First-principles data

At the RPBE//rev-vdW-DF2 level, the reaction Ni(CH2CHCH2)Cp(g) + 13 AlH(CH3)2(g) → NiAl3(s) + Al(CH2CHCH2)(CH3)2(g) + AlCp(g) + 8 Al(CH3)3(g) + 13/2 H2(g) (remark: this method missed its lab check, putting depositions too far uphill) shows an electronic reaction energy of -6.73 eV, a reaction free energy with each gas at 1 bar (200 °C) of -6.63 eV, a reaction free energy with each gas at 1 bar (300 °C) of -6.68 eV and a reaction free energy with each gas at 1 bar (400 °C) of -6.71 eV.

According to ωB97M-V//r2SCAN+rVV10, NH2 adsorbed on fluorinated monoclinic ZrO2(001), with 7.5 bridging F per nm² (coverage 0.93 per nm², intact) (remark: not checked against measurements) has an adsorption energy (negative if bound) of -1.24 eV.

According to r2SCAN ΔSCF on r2SCAN+rVV10 geometries, a Cl atom (in ClMoO2; bonded to Mo) of the adsorbed product of the step Ge-H* + MoO2Cl2 → Ge-MoO2Cl* + HCl on H–Ge(111) (one Ge–H bond per top-layer atom) (0.80 nm⁻² coverage) (remark: not checked against measurements; the product may have lower forms) has an initial-state part of the Cl 2p3/2 shift (relative to Cl bonded to Mo in gaseous MoO2Cl2) of -0.66 eV.

At the r2SCAN ΔSCF level, a Zn atom (with a share of the trapped electrons; neighbours O at 1.96 and 2.02 Å; H at 1.84 Å; nearest metal Ga at 2.46 Å; 1.58 Å from the defect) at an O vacancy holding one H (charge -1; as H on metal; the missing O was bonded to 1 In, 2 Ga and 1 Zn; nearest metals Zn at 1.6 Å, Ga at 2.0 Å, Ga at 2.1 Å, In at 2.5 Å and Ga at 2.9 Å) in amorphous In-Ga-Zn-O (In:Ga:Zn = 2:3:1) (remark: not checked against measurements; a learned potential made the glass; it may ionize in a larger cell; metals trap two of the electrons, and in HSE06 such forms are almost never as stable as charge +1; without the cell's charged background, about 0.2 eV higher per unit of positive charge) shows a core-level Zn 2p binding-energy shift (relative to its element's mean in the defect-free film) of 0.25 eV.

According to PBE0-D3(BJ) on r2SCAN+rVV10 geometries, the reaction Al-O + H2 → Al-H + H-O of one molecule with one Al-O bond in amorphous HfAl2O5 (lowest found in a search over such bonds) (remark: the same calculation in r2SCAN+rVV10 missed its lab check on reaction energies; a learned potential made the glass; the search is unsure in glasses with a metal; the attacked bond doesn't fully break) has a reaction energy (from the free gas and the empty glass, negative if favourable) of 0.45 eV.

At the r2SCAN+rVV10 level, a surface O atom (bonded to H and 3 La; 0.3 Å below the adsorbate-free surface's top heavy atom) beside the adsorbed product of the step O-H* + TaCl5 → O-TaCl4* + HCl on (0001)-oriented hexagonal La2O3 with a hydroxylated surface carrying 10.0 OH sites per nm² (0.83 nm⁻² coverage) (remark: one of several forms of this termination; the surface is metastable, as it has a lower form; the product may have lower forms) shows a bond length O-H of 0.96 Å, a shortest bond length O-La of 2.49 Å and a longest bond length O-La of 2.92 Å.

At the rev-vdW-DF2 level, AlH2 adsorbed on Al-terminated Ni2Al3(10-11) shows a net Bader charge on the adsorbate of -0.87 e, a work function change on adsorption (one adsorbate per 1.21 nm²) of 0.15 eV and a highest harmonic wavenumber of the adsorbate of 1320 cm-1.

At the HSE06 on r2SCAN geometries level, an O atom (bonded to 2 Ga and 1 Zn; 2.78 Å from the defect) at an O vacancy holding two H (charge +2; as one H on metal and a hydroxyl; the missing O was bonded to 2 Ga and 2 Zn; nearest metals Ga at 1.7 Å, Ga at 2.3 Å, Zn at 2.4 Å, Zn at 2.5 Å and Ga at 3.5 Å) in amorphous oxide of Ga and Zn in the atomic ratio 2:1 (remark: such values missed their lab check; a learned potential made the glass) shows a quadrupole coupling C_Q of ¹⁷O of 4.82 MHz.

At the LAK on r2SCAN geometries level, a Zn atom (bonded to 4 O; 3.19 Å from the defect) at an O vacancy (charge +2; the missing O was bonded to 3 In and 1 Zn; nearest metals In at 2.3 Å, In at 2.4 Å, In at 2.7 Å, Zn at 2.8 Å and Zn at 3.2 Å) in amorphous oxide of In and Zn in the atomic ratio 1:5 (remark: such values missed their lab check; a learned potential made the glass) shows a quadrupole coupling C_Q of ⁶⁷Zn of 24.8 MHz.

At the PBEsol ΔSCF on r2SCAN+rVV10 geometries level, an Al atom (bonded to 3 Cl, and to 3 O of the surface) of intact adsorbed Al2Cl6 on hydroxyl-covered (0001) face of alpha-Al2O3 bearing 15.3 bridged OH groups per square nanometre (0.73 nm⁻² coverage) (remark: its lab check passed, but had no case like this; partly dissociated, with a bond stretched by over 18%) shows a core-level Al 2p3/2 binding-energy shift (relative to the substrate's own line) of 1.48 eV.

At the HSE06 ΔSCF on r2SCAN+rVV10 geometries level, a C atom (in C2H4O; bonded to 3 H and C) of reacted MeCHO (turned into C2H5O2 (with OH from the slab, on Ti)) on hydroxylated anatase TiO2(001), with 4.7 terminal OH per nm² (coverage 0.78 per nm²) (remark: the real surface's full reconstruction is left out; other products may be lower) shows a core-level C 1s binding energy (from the vacuum level of the adsorbate-free surface, calibrated to one measured line) of 290.15 eV.

According to r2SCAN+rVV10//rev-vdW-DF2, the dissociation of adsorbed HF into adsorbed F and H on Pt(111) (remark: the same calculation in rev-vdW-DF2 missed its lab check) has an activation barrier from the adsorbed reactant of 0.68 eV and an energy of the transition state relative to the gas-phase reactant of 0.44 eV.

According to DD-r2SCAN, an arsenic vacancy paired with a silicon-for-arsenic substitution in gallium(III) arsenide (total magnetization (μB): 1 for q = +1, 0 for q = 0) (remark: one charge is never the lowest (negative U); other motions may carry the capture; one vibration describes it poorly; from an extrapolated curve; such barriers missed their lab check, and real ones can be far lower) has a Marcus capture barrier (electron capture at charge +1) of 0.10 eV.

At the HSE06 on r2SCAN geometries level, an O atom (neighbours Zn at 1.90 Å (which has 4 O), In at 2.07 Å (4 O), In at 2.10 Å (6 O); 3.11 Å from the defect) at an O vacancy holding two H (charge 0; as two H on metals; the missing O was bonded to 3 In and 1 Zn; nearest metals In at 2.0 Å, In at 2.1 Å, In at 2.4 Å, Zn at 2.7 Å and In at 3.3 Å) in amorphous oxide of In and Zn in the atomic ratio 2:1 (remark: such values missed their lab check; a learned potential made the glass) shows a quadrupole coupling C_Q of ¹⁷O of 4.70 MHz and a field-gradient asymmetry η of 0.65.

According to PBEsol on rescaled r2SCAN geometries, the Ru-S pair (Ru on Mo's site and S on Mo's site) in Mo in Im-3m (108-site supercell, 4.65 Å apart, on lattice sites 4.46 Å apart, sharing 1 host neighbour) (remark: the same calculation in r2SCAN missed its lab check on indium's pairs in Cu and Ag) has a binding energy (positive if they attract) of 0.036 eV.

According to r2SCAN molecular dynamics, a PKA on the Te sublattice of antimony tritelluride (tetradymite structure, recoil atom with 6 Sb bonds, 140-atom supercell at 0 K, r2SCAN+rVV10 equilibrium lattice, kicked along [0.61 -1 0.39 -0.08], 37° off the nearest bond, line of flight 1.6 Å from the Te atom 4.0 Å ahead, one trajectory, recoil energy 20.6 eV) has a potential energy over the perfect crystal's (at 884.64 fs) of 10.42 eV and a potential energy over the perfect crystal's (at 1319.64 fs) of 8.19 eV.

At the transition-state theory on r2SCAN+rVV10 level, the reaction SiH2Cl* → SiHCl* + H* (decomposition of an adsorbed fragment; the group's H moves to a surface Si atom that is three or more bonds from its site, and its Si atom bonds to a surface Si atom that is two bonds from its site) at the two atoms of one dimer (Si-SiH2Cl and Si-Cl) on otherwise clean Si(001)-2×1, strained by +3.0% in its plane (2.51 nm² cell) (remark: this method missed its lab check on barriers; a bare dimer is flat rather than buckled in some state; a lower path may exist; on this stretched face a flat dimer may be lower; the reference surface relaxed to a lower form) shows a log10 of the rate constant of crossing the barrier in s⁻¹ (400 °C) of 2.8, a log10 of the rate constant of crossing the barrier in s⁻¹ (600 °C) of 5.2, a log10 of the rate constant of crossing the barrier in s⁻¹ (800 °C) of 6.6 and a log10 of the rate constant of crossing the barrier in s⁻¹ (1000 °C) of 7.7.

At the HISS level, N on O's site in HfZrO4 in Pc (on the O site with 2 Hf + 1 Zr neighbours at a mean 2.11 Å, net spin 0 μB at charge +1 and 1 μB at charge 0) (remark: one charge is never the lowest (negative U); this method missed its lab check) shows a transition level above valence band (+1/0) of 2.32 eV and a transition level below conduction band (+1/0) of 4.17 eV.

According to r2SCAN+rVV10, an O atom (in C3H7O; bonded to C, and to 3 Ta of the surface) of reacted iPrOH (split into C3H7O (on Ta) and H (on Ta)) on bare θ-TaN(0001), ending in Ta (1.12 nm⁻² coverage) (remark: the surface is metastable, as it has a lower form; other products may be lower) has a bond length O-C of 1.50 Å, a shortest bond length O-Ta (to the surface) of 2.17 Å, a longest bond length O-Ta (to the surface) of 2.19 Å and a height above the adsorbate-free surface's top heavy atom of 1.3 Å.

At the PBEsol + non-self-consistent spin-orbit coupling on rescaled r2SCAN geometries level, an unsupported 1.14-nm-thick nanosheet with (001) faces, made of tantalum monophosphide in I41md, tetragonal (8 atomic layers thick, inequivalent surfaces, Ta-terminated top covered by an ordered oxygen overlayer at 9 atoms nm⁻², T = 300 K, current ∥ the more conductive in-plane ⟨100⟩ axis) (remark: not checked against measurements) shows a ballistic conductance per width of 4.75 G₀/nm, a ballistic conductance per cross-sectional area of 0.325 ×10¹⁵ S/m², a ratio to the bulk's ballistic conductance per area of 9.09 and a ratio to the bulk's conductivity (at the same constant relaxation time) of 11.2.

At the ωB97X-D3(BJ) level, the first-order saddle point on the gas-phase protolysis pathway from RhF6 + HCl to RhClF5 + HF (quartet path, step 2 of 2) shows a H-F distance (bond that the reaction forms) of 0.95 Å and a H-F Mayer bond order (bond that the reaction forms) of 0.90.

According to DFT-r2SCAN, layered hexagonal (held flat) AlN with Mg on 25% of the cation sites and Hf on 25% of the cation sites, with the dopants confined to every second basal plane (Al24Mg12Hf12N48 supercell, cell shape and volume relaxed to zero stress) (remark: not checked against measurements) has a lattice constant a of 3.494 Å and a lattice constant c of 4.359 Å.

According to HISS, a Ga dangling bond (backed by three N) with Mg in place of the Ga near the interface of Al2O3 on Al0.25Ga0.75N(0001) (0.8 Å into the Al0.25Ga0.75N from its (0001) gallium-face interface with Al2O3 (interface 1)) (remark: one site in one model; a hybrid's energy for a metal is a doubtful reference; not checked against measurements) has a passivation reaction energy (negative if exothermic) exchanging atoms with hcp Mg and α-Ga (Fermi level at mid-gap of Al0.25Ga0.75N) of -0.90 eV.

At the rev-vdW-DF2 level, the elementary step HCOOH* → HCOO* + H* on the Ru(10-15) surface precovered by 1.2 chd nm⁻² (1.69 nm² cell, chd: 1,3-cyclohexadiene) shows a O-H distance in the transition state (breaking bond) of 1.36 Å, a magnitude of the transition state's imaginary frequency (rigid slab) of 1058 cm-1, a net Bader charge on the adsorbate in the transition state of -0.41 e and a zero-point correction to the forward barrier of -0.18 eV.

At the TASK on r2SCAN geometries level, N-substituted 4H-SiC (P63mc, dopant concentration 3.8×10²⁰ cm⁻³, 0.781% of Si positions) (neutral impurity under periodic boundary conditions, cubic-like (k) site surrounded by 4 C, site-symmetry group m (C_s), cell held at the undoped r2SCAN lattice, without spin-orbit coupling) (remark: not checked against measurements; another form is close in energy, and other methods may prefer it) shows a share of the conduction band edge on N of 1.2 % and a spin splitting of the conduction band edge (minority minus majority) of 0.012 eV.

According to TASK on r2SCAN geometries, bulk Ge (Fd-3m) containing Se_Ge defects at a site fraction of 1.56% (6.8×10²⁰ cm⁻³) (periodically repeated neutral dopants, lattice constants fixed at the undoped r2SCAN values, no SOC, L-point conduction band edge) (remark: not checked against measurements; its carriers are neither clearly free nor bound) has a shift on doping of the lowest level into which the conduction band edge splits of -0.732 eV, a spectral weight of the lowest level into which the conduction band edge splits of 13 %, a shift on doping of the second-lowest level into which the conduction band edge splits of -0.030 eV and a spectral weight of the second-lowest level into which the conduction band edge splits of 74 %.

According to r2SCAN-D4//ωB97X-D3(BJ), the reaction of GeCl2I2 with HI to form GeClI3 and HCl in the gas phase has a reaction enthalpy at 298 K of -8.0 kJ/mol.

According to r2SCAN on HSE06 geometries, Ga on Si's site next to interstitial Li in alpha-quartz SiO2 in P3221 (charge -1, spin 1/2, about C1 symmetry, nucleus: O with 1 Si at 1.57 Å and 1 Ga at 1.85 Å, 1.85 Å from the atom with the most spin) (remark: this charge is never the stable one; in a test radical the isotropic part was over 25% off the all-electron value) has an isotropic ¹⁷O hyperfine coupling a of -59.4 MHz and an axial ¹⁷O hyperfine coupling b (A∥ = a + 2b) of -5.96 MHz.

According to TASK on r2SCAN+rVV10 geometries, 2H-phase MoTe2 (P63/mmc) with 6.25% substitution of N for Te (dopant density 1.6×10²¹ cm⁻³) (layered bulk, neutral dopants in a periodic supercell, undoped r2SCAN+rVV10 lattice parameters, without SOC) (remark: not checked against measurements) has a theoretical mean energy of the lowest impurity band in the gap (above the valence band edge) of 0.64 eV, a theoretical bottom of the lowest impurity band in the gap (above the valence band edge) of 0.31 eV, a theoretical top of the lowest impurity band in the gap (above the valence band edge) of 1.26 eV, a filling of the lowest impurity band in the gap of 50 %, a share on N of the lowest impurity band in the gap of 3 % and a share on N's neighbors of the lowest impurity band in the gap of 67 %.

According to RPBE on rescaled r2SCAN geometries, an added carbon atom in amorphous Ta75Si25 (zero-point energy omitted, average of the model structures) (remark: not checked against measurements; the glass itself settled at a site, which makes this unsure; a most stable site has a host atom moved to another place, and a lower one may have been missed; for H in metallic glasses such barriers are mostly above the measured ones; a learned potential made the glass) has an activation energy of diffusion of 2.47 eV.

According to r2SCAN-D4/SMD//B3LYP-D4, the cleavage of the Zr–O bond by HF in water for the Zr(OH)F2-OZr(OH)3 cluster model of ZrO2 (1 M etchant, 3 more waters treated explicitly, bond from the metal to the incoming group forms first) (remark: this method missed its lab check; includes the metal's uptake of water; the metal may hold too few waters; forms with a further bridge, which can be much lower, were left out) has a Gibbs energy of the reactant complex relative to the separated reactants (25 °C) of -81.5 kJ/mol, a Gibbs energy of the first transition state relative to the separated reactants (Zr-F forms and H transfer, 25 °C) of -62.9 kJ/mol, a Gibbs energy of the first intermediate relative to the separated reactants (with the bond whole and a new group other than water on the metal, 25 °C) of -134.2 kJ/mol, a Gibbs energy of the second transition state relative to the separated reactants (H transfer, 25 °C) of -88.0 kJ/mol, a Gibbs energy of the second intermediate relative to the separated reactants (with the bond whole and a new group other than water on the metal, 25 °C) of -132.7 kJ/mol and a Gibbs energy of the third transition state relative to the separated reactants (Zr-O breaks, 25 °C) of -83.5 kJ/mol.

According to DFT-PBEsol, polar Pca2₁ Hf0.75Zr0.25O2 containing Sc on 12.5% of cation sites together with compensating O-site vacancies on 3.12% of O sites (zero external stress, random alloy modelled by one Hf21Zr7Sc4O62 SQS) has a mean static permittivity (at fixed strain) of 26.9, a static permittivity along the long axis a (at fixed strain) of 20.8, a static permittivity along b (at fixed strain) of 25.6 and a static permittivity along the polar axis c (at fixed strain) of 34.3.